HSE06 on r²SCAN geometries run on amorphous indium gallium zinc oxide with an atomic ratio of In:Ga:Zn = 2:3:1, O atom (bonded to 3 In and 1 Zn; 3.46 Å from the defect) at an O vacancy (charge 0; the missing O was bonded to 1 In and 2 Ga; nearest metals Ga at 1.6 Å, In at 1.7 Å, Ga at 2.2 Å, Zn at 2.9 Å and In at 3.1 Å) (remark: such values missed their lab check; a learned potential made the glass) finished: ¹⁷O quadrupolar coupling constant C_Q = -2.13 MHz
DFT-r2SCAN run on amorphous Ga-Zn oxide (Ga:Zn = 2:1), Ga atom (bonded to 4 O; 3.56 Å from the defect) at an O vacancy (charge +2; the missing O was bonded to 2 Ga and 1 Zn; nearest metals Zn at 2.2 Å, Ga at 2.7 Å, Ga at 3.3 Å, Ga at 3.5 Å and Zn at 3.5 Å) (remark: such values missed their lab check; a learned potential made the glass) finished: ⁷¹Ga QCC (C_Q) = -12.0 MHz, asymmetry parameter of the nuclear quadrupole interaction = 0.74
HSE06+D3(BJ)//r²SCAN+rVV10 run on 4 Mg atoms clustered on an α-cristobalite SiO2(101) surface having 4.9 single surface hydroxyls (one OH per Si) per nm², unreacted on the surface (remark: the same calculation in r2SCAN+rVV10 missed its lab check; may include a change of the surface itself) finished: E(heaped or upright) − E(flat-lying) = -0.62 eV
DFT-PBEsol run on clean (110) surface of molybdenum, band of the antisymmetric Mo-O stretch of OH bonded to three Mo (one mode per cell) at the reacting site after the step H2O → OH* + H* (H2O dissociates at a bond to H), cell area 1.1 nm² (remark: not checked against measurements; the product may have lower forms) finished: infrared intensity per cell for polarization perpendicular to the surface = 0.1 km/mol
harmonic transition-state theory on rev-vdW-DF2 run on N2H4* → NH2NH* + H* on EtCp-precovered Ir(211) (1.6 EtCp/nm²), surface cell area 1.82 nm² (remark: this method missed its lab check on clean surfaces' barriers) finished: log10 k_f(200 °C) in s⁻¹ = 8.7, log10 k_f(300 °C) in s⁻¹ = 9.4, log10 k_f(400 °C) in s⁻¹ = 9.9, log10 of the reverse rate constant in s⁻¹ at 300 °C, per site at unit coverages = 1.8
r²SCAN+rVV10 run on Bi_2 on clean ZrN(100), most stable configuration found, no reaction with the surface (remark: this method missed its lab check) finished: island binding energy per atom with respect to well-separated adatoms (> 0 if bound) = -0.16 eV, E_detach (one atom to an isolated adatom) = -0.31 eV, E_bind per atom, free-atom reference (positive = stable) = 2.84 eV
RPBE-D3(0) on r²SCAN+rVV10 geometries run on isolated N2 molecule on unsupported graphene perforated by a one-ring, six-atom pore (remark: r2SCAN+rVV10 missed its lab check on the few such cases measured; the molecule can also react with the sheet) finished: E_ads (physisorption, negative = bound) = -0.112 eV
LAK with a full core hole on r²SCAN geometries run on a-In-Ga-O (cation ratio In:Ga = 2:1), O atom (of a hydroxyl; neighbours Ga at 1.91 Å (which has 5 O), Ga at 2.08 Å (5 O), In at 2.52 Å (6 O); H at 0.978 Å; 0.98 Å from the defect) at interstitial H (charge +1; as a hydroxyl; nearest metals Ga at 2.4 Å, In at 2.4 Å, Ga at 2.6 Å, Ga at 2.6 Å and In at 2.8 Å) (remark: such values missed their lab check; a learned potential made the glass; includes a lasting rearrangement of the glass) finished: chemical shift of the O K absorption edge onset vs. the same atom with the defect absent = 1.81 eV, O K-edge XANES centroid shift (same atom, with defect minus without) = 1.04 eV
DFT-PBEsol run on m-phase HfO2 (P21/c) containing barium at 3.12% and molybdenum at 3.12% of all cations, fully relaxed, single Hf30BaMoO64 SQS (remark: not checked against measurements) finished: mean electronic dielectric constant = 5.16
B3LYP-D4/C-PCM run on third intermediate in the aqueous cleavage of the Si-N bond of Si(NHSiH3)2(NH2)-NH2 (a cluster model of silicon nitride) by HO2⁻ (keeping its O-O bond), 3 further explicit waters, etchant at 1 mol/L, associative path; at this point: adduct finished: Si–N distance to the leaving group = 2.036 Å, silicon–oxygen distance in the new bond = 1.718 Å, new bond–leaving group bond angle = 87 deg
PBEsol (partly with r²SCAN force constants) + T-matrix run on silicon-I, substitutional Sn (Sn_{Si}), zero net charge (remark: not checked against measurements) finished: lowest resonance frequency in phonon scattering from the phase shifts, including broad resonances = 2.4 THz
r²SCAN with HSE06 band edges run on WO3 (tungsten trioxide) in #14, Ir substituting for W (Ir_{W}) (remark: a further charge may be stable) finished: highest stable charge q = 3 e, lowest stable net charge = -3 e
DFT-r2SCAN run on monoclinic hafnium oxide in #14, Ba substituting for Hf next to Ti substituting for Hf (Ba_{Hf}–Ti_{Hf}), charge state -2 finished: Bader atomic charge at a single O site (distance to defect centre: 5.1 Å) = -1.29 e
DD-r²SCAN run on beta-Ga2O3 in C2/m, Li on Ga's site next to interstitial H, on the Ga site with 4 O neighbours at a mean 1.84 Å, net spin 1 μB at charge +2 and 2 μB at charge +1 (remark: the same atoms are lower as another defect) finished: ε(+2/+1) − E_v = 1.05 eV, E_c − ε(+2/+1) = 4.49 eV
ωB97M-V//r²SCAN+rVV10 run on SnF4 bulk in I4/mmm, etch reaction SnF4(s) + 2 Hdmae(g) → SnF2(dmae)2(g) + 2 HF(g) (dmae = 2-dimethylaminoethoxide) (remark: only r2SCAN+rVV10 has a lab check's verdict) finished: overall energy of reaction per atom etched = 0.66 eV
r²SCAN with semicore states run on amorphous In-Ga oxide (In:Ga = 1:2), O atom (bonded to 3 Ga at 1.87 to 2.04 Å), defect-free, quenched sample 4 (remark: such values missed their lab check; a learned potential made the glass) finished: ¹⁷O quadrupolar coupling constant C_Q = 6.07 MHz
HISS run on •N≡Ga3 center near the SiO2 interface with polar Al0.25Ga0.75N surfaces, 1.0 Å into the Al0.25Ga0.75N from interface 2, the N face, (000-1), of Al0.25Ga0.75N against SiO2, total charge 0, reaction: N-H + H′2 → N-H′ + HH′ (remark: one path at one site in one model; not checked against measurements) finished: ΔE‡ (forward) = 3.64 eV, back-reaction barrier, E_b,rev = 3.64 eV, ΔE_rxn = 0.00 eV
DFT-HSE06 run on HfZrO4 (HZO) in #7, Al substituting for Zr next to W substituting for Hf (Al_{Zr}–W_{Hf}), atomically ordered alloy, global-minimum geometry for each charge state q (remark: its two charges lie on unlike sites or axes; not checked against measurements) finished: ε(+1/0) − E_v = 3.35 eV, rate of change with pressure of E_T − E_V for the (+1/0) level = -7 meV/GPa, pressure coefficient of E_C − ε(+1/0) = 18 meV/GPa
rev-vdW-DF2 run on interstitial B atom just below the stepped (211) surface of rhodium, 1.4 B atoms/nm², lowest-energy site within 2.15 Å below the surface finished: smallest of the three boron vibration frequencies in the rigid-lattice approximation = 550 1/cm, middle of the three vibrational frequencies of B (host atoms fixed) = 587 1/cm, B vibrational frequency (highest of three modes, frozen lattice) = 614 1/cm
optB88-vdW//rev-vdW-DF2 run on decomposition of surface-bound Si3H8 to surface-bound SiH3SiHSiH3 and H on Si-terminated IrSi(011) (b < a < c) bearing an F precoverage of 5.1 per nm², surface cell area 1.57 nm² (remark: not checked against measurements; an adsorbed state may be short-lived; it may split as it lands; a bond is so stretched that an adsorbate may be little more than its pieces) finished: reaction energy for separately adsorbed reactants and products = -1.43 eV
DFT-r2SCAN run on sinoite (disilicon dinitride oxide), Bi substituting for Si (Bi_{Si}), lowest-energy configuration for each charge state (remark: not checked against measurements) finished: relaxation volume of the defect with charge 0 = 14.2 Å^3
rev-vdW-DF2 run on IrF6 on Al/Ir-terminated IrAl(110) with 3.9 preadsorbed Al atoms/nm², surface cell area 1.02 nm² (remark: an adsorbed state may be short-lived; it may split as it lands) finished: minimum bond length from adsorbed-species iridium to surface aluminum = 2.66 Å, minimum bond length from adsorbed-species fluorine to surface aluminum = 1.77 Å, maximum Ir-F bond length within the adsorbate = 2.16 Å
PBE0-D3(BJ) on r²SCAN+rVV10 geometries run on amorphous InGaZnO4, reaction In-O + H2S → In-SH + H-O of one molecule with one In-O bond, at one 2.12 Å bond picked as typical, with the attacked In bonded to 5 O, and the leaving O to 4 In at angles of 90°, 99° and 117° to the bond (remark: barely checked against measurements; a learned potential made the glass; other bonds change too; probably about 0.2 eV too low, to judge by coupled cluster on molecules; the search is unsure in glasses with a metal; the attacked bond doesn't fully break) finished: energy of the transition state with respect to the separated reactants (free molecule and glass) = 3.77 eV
DFT-PBEsol run on P substituting for Si at the (211) twin boundary in C11b MoSi2, one solute atom per 0.85 nm² (remark: not checked against measurements) finished: minimum segregation energy over all sites, relative to a substitutional site in bulk MoSi2 (negative if bound) = -0.34 eV
PW6B95-D3(BJ)//ωB97X-D3(BJ) run on gas-phase ligand-exchange reaction In(C2H5)Cl2 + Zn(C2H5)2 → In(C2H5)2Cl + Zn(C2H5)Cl (remark: not checked against measurements) finished: molar reaction enthalpy Δ_rH at T = 298 K = -35.5 kJ mol⁻¹
rev-vdW-DF2 run on polar α-In2Se3-type monolayer Ga2Se3 covered with a monolayer of SnS2, 1x1 on 1x1, misfit strain in the polar layer, difference between its polarization states, P toward SnS2 minus P away (remark: not checked against measurements; rough, as the gap is nearly or fully closed; sensitive to the choice of valence shells) finished: ΔE = -0.47 meV Å⁻²
DD-PBE0 on HSE06 geometries run on MgO (magnesium oxide) in #225, Pd substituting for Mg (Pd_{Mg}), charge -1, spin 1/2, about D4h symmetry, nucleus: Mg with 6 O at 1.99 to 2.12 Å, 4.23 Å from the atom with the most spin, mean of 4 alike (remark: the isotropic part lacks core polarization) finished: ²⁵Mg Fermi contact term a_iso = -2.78 MHz, ²⁵Mg axial hyperfine parameter b (A∥ = a + 2b) = -0.28 MHz
LAK on r²SCAN geometries run on amorphous indium gallium zinc oxide with an atomic ratio of In:Ga:Zn = 1:4:1, O atom (neighbours Ga at 1.84 Å (which has 4 O), Ga at 1.84 Å (3 O), Ga at 1.95 Å (6 O); 2.94 Å from the defect) at an O vacancy with one H 3.7 Å away (charge 0; as H on metal; the missing O was bonded to 3 Ga; the metals nearest to the vacant site are Ga at 1.5 Å, Zn at 2.1 Å, Ga at 2.6 Å, Ga at 3.1 Å and In at 4.0 Å) (remark: a learned potential made the glass; this form is never the stable one in HSE06) finished: s contribution to the local spin moment in the PAW sphere = 0.006 electrons, α minus β p-electron population in the atom's PAW sphere = 0.073 electrons
ωB97M-V/SMD//B3LYP-D4 run on aqueous-phase rupture of the Ta–N linkage in TaO(OH)2-NHTaO(OH)2, a molecular model of surface-oxidised tantalum nitride, by HF together with H3O⁺, 3 more waters included explicitly, 1 mol dm⁻³ etchant with its components already associated, metal first takes up the new ligand (remark: this method missed its lab check; includes the metal's uptake of water; the metal may hold too few waters; forms with a further bridge, which can be much lower, were left out) finished: G(reactant complex) − G(separated reactants) at 25 °C = -141.0 kJ mol⁻¹, Gibbs free energy of the product complex relative to the separated reactants at 25 °C = -253.4 kJ mol⁻¹
RPBE run on diffusion of the pair of substitutional Cl and a vacancy on N sites along the (11-22) twin boundary in WC-type TaN (remark: not checked against measurements; not relaxed in its magnetic state) finished: E_seg relative to the same defect in bulk TaN (negative = bound) = -4.85 eV
transition-state theory on PBEsol run on single Bi adatom at a type-A step edge (square microfacet) of Ru(0001) (remark: the same calculation in r2SCAN+rVV10 missed its lab check on barriers) finished: hop frequency per pathway on the terrace at 25 °C = 5.1e+09 s⁻¹, hop frequency per pathway on the terrace at 100 °C = 1.5e+10 s⁻¹, hop frequency per pathway on the terrace at 250 °C = 5.3e+10 s⁻¹
RPBE//rev-vdW-DF2 run on Si2Cl6 on NbSi2(10-12) with Si termination and an I precoverage of 5.2 per nm², surface cell area 1.53 nm² (remark: the same calculation in rev-vdW-DF2 missed its lab check on clean surfaces) finished: ΔE_ads (negative for stable adsorption) = 0.36 eV, coverage-induced change in adsorption energy from the clean surface (positive if weaker) = -0.08 eV